DFT results

When the Mo monomer on Ta(110) with a quarter of the first-layer atoms replaced by Sb is calculated with PBEsol (remark: not checked against measurements; the adatom is metastable, as it's lower once it enters or rearranges the surface; it may sink or react before it hops; the adatom is partly embedded, or the surface buckles under it; the added element's arrangement is assumed), the lowest-barrier direction's hop activation energy is 1.161 eV and the Ea (exchange mechanism, adatom with surface atom) is 0.593 eV.